r2SCAN run on NbAlC in P4/nmm, neutral aluminum vacancy (V_Al), 48-atom host supercell finished: D(E) averaged from about 0.4 eV below to about 0.4 eV above E_F = 0.424 states/eV per atom
r2SCAN+D3(BJ)-ATM run on Sr2MgAu3Al4 in P-4m2, neutral gold vacancy (V_Au) (4-fold site), 30-atom host supercell finished: D(E) averaged from about 0.4 eV below to about 0.4 eV above E_F = 0.472 states/eV per atom
mBEEF run on La8P4S3 in C2/m finished: D(E) averaged from about 0.4 eV below to about 0.4 eV above E_F = 0.549 states/eV per atom
r2SCAN run on Pd3Se4 in R-3m finished: D(E) averaged from about 0.4 eV below to about 0.4 eV above E_F = 0.378 states/eV per atom
rev-vdW-DF2 run on Pb3Sn2HgSe6 in P-1, Au substituting for Pb (site 2 of 2), 1 in 9 finished: D(E) averaged from about 0.4 eV below to about 0.4 eV above E_F = 0.240 states/eV per atom
PBEsol run on Co2AlSi2 in P-3m1, aluminum-site lithium (Li_Al), x_Li = 16.7% finished: D(E) averaged from about 0.4 eV below to about 0.4 eV above E_F = 0.422 states/eV per atom
rVV10 run on 4Ha-tantalum(IV) selenide, tantalum-site rhenium (Re_Ta) (site 3 of 3), 1 in every 12 substituted finished: D(E) averaged from about 0.4 eV below to about 0.4 eV above E_F = 0.640 states/eV per atom
r2SCAN run on Hf2Te3 in R-3, Br substituting for Te, 1 in 18 finished: D(E) averaged from about 0.4 eV below to about 0.4 eV above E_F = 0.452 states/eV per atom
r2SCAN run on NiAu3 in I4/mmm finished: D(E) averaged from about 0.4 eV below to about 0.4 eV above E_F = 0.696 states/eV per atom
HSE06 run on Pd3Ni3Ag2Sn4 in P2/m, neutral palladium vacancy (V_Pd) (11-fold site), 24-atom host supercell finished: D(E) averaged from about 0.4 eV below to about 0.4 eV above E_F = 0.267 states/eV per atom
LDA run on Sc2ZrNi4Si4 in Immm finished: D(E) averaged from about 0.4 eV below to about 0.4 eV above E_F = 0.533 states/eV per atom
HSE06 run on Ta4Nb2MoWCo4 in Amm2 finished: D(E) averaged from about 0.4 eV below to about 0.4 eV above E_F = 0.625 states/eV per atom, energy relative to the composition-weighted average of Ta2NbMoCo2 and Ta2NbWCo2 in their Fmm2 forms = -0.358 meV/atom
PBEsol run on Co2CuSi2 in P4/mbm, Rh substituting for Co, 1 in 12 finished: D(E) averaged from about 0.4 eV below to about 0.4 eV above E_F = 0.335 states/eV per atom
r2SCAN+SOC run on YGa4Al in Pmma, aluminum-site nickel (Ni_Al), 1 in every 4 substituted finished: D(E) averaged from about 0.4 eV below to about 0.4 eV above E_F = 0.372 states/eV per atom
GFN1-xTB (tight binding) run on ZrWMo2S8 in P3m1 (remark: doubtful: it relaxed to a cell whose proportions differ from the given one's by over 8%) finished: D(E) averaged from about 0.4 eV below to about 0.4 eV above E_F = 0.184 states/eV per atom
r2SCAN run on Sn2Si5GeC2 in Cm finished: D(E) averaged from about 0.4 eV below to about 0.4 eV above E_F = 0.237 states/eV per atom
HISS run on TiAg3Zn12 in P4/mmm, neutral silver vacancy (V_Ag) (site 2 of 2), 32-atom host supercell finished: D(E) averaged from about 0.4 eV below to about 0.4 eV above E_F = 0.263 states/eV per atom
LDA run on Pt3Ge2 in Cmcm, platinum-site rhenium (Re_Pt) (10-fold site), x_Re = 5.56% finished: D(E) averaged from about 0.4 eV below to about 0.4 eV above E_F = 0.439 states/eV per atom
LDA run on Ag2Au6Ga2Sb in Cm finished: D(E) averaged from about 0.4 eV below to about 0.4 eV above E_F = 0.301 states/eV per atom
PBEsol run on Ta3WMo8 in P1, molybdenum-site titanium (Ti_Mo) (site 1 of 8), 1 in every 16 substituted finished: D(E) averaged from about 0.4 eV below to about 0.4 eV above E_F = 0.523 states/eV per atom
r2SCAN+rVV10 run on Ba2IrMnO6 in Fm-3m finished: D(E) averaged from about 0.4 eV below to about 0.4 eV above E_F = 0.393 states/eV per atom, near-E_F spin polarization = -23.21 %, maximum spin magnetic moment on a single atom = 3.381 μ_B
OFR2 run on CoSbTe in P2_1/c (remark: doubtful: the average over energy may be far from the value at the Fermi level itself, and can even change the other way) finished: D(E) averaged from about 0.4 eV below to about 0.4 eV above E_F = 0.319 states/eV per atom
LDA run on NiPd2Zn3 in P4/mmm finished: D(E) averaged from about 0.4 eV below to about 0.4 eV above E_F = 0.302 states/eV per atom
HISS+SOC run on Ti3Cu3S8 in R-3m finished: D(E) averaged from about 0.4 eV below to about 0.4 eV above E_F = 0.243 states/eV per atom